* bare Si(100) slab with p(2×2) dimer buckling, surface Si atom (bonded to 3 Si, and to Mo of the adsorbate; 0.1 Å below the adsorbate-free surface's top heavy atom) beside reacted Mo(CO)6 (split into C5MoO5 (on Si) and CO (on Si)), adsorbed at an areal density of 0.85/nm²: PBEsol ΔSCF on r2SCAN+rVV10 geometries (remark: its lab check passed, but had no case like this; other products may be lower) core-level Si 2p3/2 binding energy (from the vacuum level of the adsorbate-free surface, calibrated to one measured line) 104.59 eV, core-level Si 2p3/2 binding-energy shift (relative to the substrate's own line) 0.25 eV
* bare Pnma-NiSi(010) (shortest cell edge along b), surface Si atom (bonded to 4 Ni and Si, and to W of the adsorbate; 0.1 Å above the adsorbate-free surface's top heavy atom) beside reacted WF6 (split into F5W (on Si) and F (on Si)), adsorbed at an areal density of 0.89/nm²: r2SCAN ΔSCF on r2SCAN+rVV10 geometries (remark: its lab check passed, but had no case like this; the thin slab distorts; the surface is metastable, as it has a lower form; other products may be lower) core-level Si 2p3/2 binding energy (from the Fermi level, calibrated to one measured line) 98.93 eV, core-level Si 2p3/2 binding-energy shift (relative to the substrate's own line) -0.63 eV, initial-state part of the Si 2p3/2 shift (relative to the substrate's own line) -0.65 eV, final-state (screening) part of the Si 2p3/2 shift (relative to the substrate's own line) 0.02 eV
* Si0.5Ge0.5(100), with OH on each dimer's Si and H on its Ge, on alternate sides of the row, surface Si atom (bonded to O, Si and Ge, and to O of the adsorbate; 1.4 Å below the adsorbate-free surface's top heavy atom) beside reacted acetic acid (inserted into a surface Ge-Si bond), coverage 0.82 per nm²: PBEsol ΔSCF on r2SCAN+rVV10 geometries (remark: one random arrangement of the alloy; other products may be lower) core-level Si 2p3/2 binding energy (from the vacuum level of the adsorbate-free surface, calibrated to one measured line) 105.23 eV, core-level Si 2p3/2 binding-energy shift (relative to the substrate's own line) 1.47 eV
* α-quartz SiO2(10-10) with 7.6 vicinal silanols per nm², surface Si atom (bonded to 4 O; 1.3 Å below the surface's top heavy atom; one of 10 alike): HSE06 ΔSCF on r2SCAN+rVV10 geometries (remark: its lab check passed, but had no case like this) core-level Si 2p3/2 binding energy (from the vacuum level, calibrated to one measured line) 108.83 eV, core-level Si 2p3/2 binding-energy shift (relative to the substrate's own line) -0.01 eV
* Ru(0001), with a quarter layer of O in hcp hollows (2×2), Si atom (in C3H9Si; bonded to 3 C, and to O of the surface) of the adsorbed product of the step SiMe3(NMe2) → SiMe3* + NMe2*, coverage 0.99 per nm²: r2SCAN ΔSCF on r2SCAN+rVV10 geometries (remark: its lab check passed, but had no case like this; the product may have lower forms) core-level Si 2p3/2 binding energy (from the Fermi level, calibrated to one measured line) 100.70 eV
* clean (0001) surface of β-Si3N4, surface Si atom (bonded to 3 N, and to C of the adsorbate; 0.2 Å below the adsorbate-free surface's top heavy atom; one of 3 alike) beside reacted GaMe3 (split into Ga (on N) and 3 × CH3 (on Si)), adsorbed at an areal density of 0.67/nm²: r2SCAN ΔSCF on r2SCAN+rVV10 geometries (remark: its lab check passed, but had no case like this; the surface is metastable, as it has a lower form; other products may be lower) core-level Si 2p3/2 binding energy (from the vacuum level of the adsorbate-free surface, calibrated to one measured line) 106.98 eV, core-level Si 2p3/2 binding-energy shift (relative to the substrate's own line) 0.17 eV, initial-state part of the Si 2p3/2 shift (relative to the substrate's own line) 0.13 eV, final-state (screening) part of the Si 2p3/2 shift (relative to the substrate's own line) 0.04 eV
* bare C54-TiSi2(001), Si atom (bonded to N and 3 C; one of 2 alike) of intact adsorbed SiMe3(NHSiMe3), coverage 0.64 per nm²: PBEsol ΔSCF on r2SCAN+rVV10 geometries (remark: its lab check passed, but had no case like this; the thin slab distorts; the surface is metastable, as it has a lower form; a bond of the surface opens; the hole is probably overscreened in this small cell) core-level Si 2p3/2 binding energy (from the Fermi level, calibrated to one measured line) 101.60 eV, core-level Si 2p3/2 binding-energy shift (relative to the substrate's own line) 2.44 eV
* CoSi2(111) (bare, Si-Co-Si termination), surface Si atom (bonded to 3 Co and 2 Si, and to Cl and Hf of the adsorbate; 0.1 Å below the adsorbate-free surface's top heavy atom; one of 2 alike) beside reacted HfCl4 (split into Cl3Hf (on Co and Si) and Cl (on Co and Si)), adsorbed at an areal density of 0.91/nm²: RPBE ΔSCF on r2SCAN+rVV10 geometries (remark: its lab check passed, but had no case like this; other products may be lower) core-level Si 2p3/2 binding energy (from the Fermi level, calibrated to one measured line) 99.55 eV, core-level Si 2p3/2 binding-energy shift (relative to the substrate's own line) 0.05 eV